Computed values

WMo3Te8 [P-6m2] / rev-vdW-DF2 / formation energy per atom -0.21 eV/atom
Sr2HfSnO6 [P4/mmm] / WC / calculated band gap 2.27 eV
SnSi4C5 [I-4], at 12 GPa / PBE+D3 / V/N 10.8 Å³/atom
NiPdGeSi [Pm] / PBE / near-Fermi-level density of states (DOS, window half-width ≈ 0.2 eV) 0.258 states/eV per atom